Calculated properties

formula	symmetry	system	method	remark	electron effective mass m* [m_e]
W<sub>3</sub>MoS<sub>2</sub>Se<sub>6</sub>	P3m1	+1.2% uniaxial deformation along [11-20]	GFN1-xTB (tight binding)	doubtful	0.64
Mg<sub>2</sub>CdZnO<sub>4</sub>	Pm	applied [001]–[010] shear of +2.25%	DFT (PBEsol)	-	0.22